Computed values

monoclinic intermetallic Zr3Ga7(100) in #12, film thickness 15.0 Å by GGA-PBEsol -> E_surf 1.55 J m⁻²
hexagonal intermetallic Co3NiCu2(11-20) in #187, film thickness 3.7 Å by EAM (force field) -> E_surf 2.07 J m⁻²
monoclinic intermetallic MgAg3ZnGa(100) in #11, film thickness 22.2 Å by HSE (remark: doubtful: it includes the strain energy of another functional's geometry) -> E_surf 0.94 J m⁻²
trigonal ZrHf2SiC4(11-20) in #156, film thickness 8.7 Å by HSE -> E_surf 1.69 J m⁻²
monoclinic zirconium tantalum germanide Zr2Ta3Ge4(010) in #14, film thickness 6.9 Å by r²SCAN -> E_surf 2.26 J m⁻²
orthorhombic scandium indium nitride Sc2InN3(001) in #63, film thickness 9.1 Å by LDA (remark: doubtful: it includes the strain energy of another functional's geometry) -> E_surf 1.30 J m⁻²
RhCu2 in P-3m1, (0001) surface, 12.5 Å film by r²SCAN -> E_surf 1.84 J m⁻²
tetragonal intermetallic Rh4PtGa5(110) in #123, film thickness 6.2 Å by GAM (remark: doubtful: it includes the strain energy of another functional's geometry) -> E_surf 1.48 J m⁻²
MnAuO3 in P21/m, (100) surface, 17.8 Å film by r²SCAN (remark: not the ground state) -> E_surf 1.38 J m⁻²
tetragonal MgBaAsF(100) in #129, film thickness 13.1 Å by r²SCAN -> E_surf 0.82 J m⁻²
BaCaGe in Pnma, (100) surface, 12.7 Å film by WC -> E_surf 1.01 J m⁻²
TiV5 in Cmmm, (100) surface, 10.8 Å film by PET-OMat-S (machine-learned potential) -> E_surf 2.12 J m⁻²